Simulation summary

Ba<sub>2</sub>SrGa(110) surface (space group P4/mmm), film thickness 11.6 Å | hybrid DFT (HSE06) | work function Φ: 2.54 eV
HfZrAl<sub>4</sub> (space group F-43m), substitutional Sc impurity at the Zr site (ScZr), 1/4 substitution | DFT (PBEsol) | DOS within ~0.4 eV of E<sub>F</sub>: 0.384 states/eV per atom
double perovskite La<sub>2</sub>NiPtO<sub>6</sub>, neutral O vacancy (VO) (site 3 of 3), 40-atom supercell, referenced to the pure elements | r2SCAN+rVV10 (remark: doubtful: it includes the strain energy of another functional's geometry) | E<sub>form</sub>: 3.27 eV
Cd<sub>5</sub>S<sub>3</sub>Te<sub>2</sub> (space group Imm2) | LMBJ | conduction-band effective mass: 0.20 m₀
TiVW(100) surface (space group P4/nmm), film thickness 7.7 Å | DFT (LDA) | DOS within ~0.2 eV of E<sub>F</sub>: 0.999 states/eV per atom
W<sub>2</sub>TiMoTe<sub>8</sub> (space group P3m1), neutral W vacancy (VW) (site 2 of 2), 36-atom supercell, referenced to the pure elements | rVV10 | E<sub>form</sub>: 2.44 eV
Ag<sub>4</sub>SiSe<sub>4</sub> (space group Cm), substitutional Co impurity at the Ag site (CoAg) (site 2 of 3), 1/16 substitution | HSE12s | calculated largest gap near E<sub>F</sub>: 0.448 eV | calculated highest occupied to lowest unoccupied eigenvalue gap: 0.448 eV | net spin magnetic moment per cell: 2 μB | highest spin magnetic moment among all atomic sites: 2.059 μB
In<sub>8</sub>PAs<sub>7</sub> (space group Cm), substitutional Pb impurity at the In site (PbIn) (site 5 of 8), 1/16 substitution | DFT (PBEsol) | calculated highest occupied to lowest unoccupied eigenvalue gap: 0.000 eV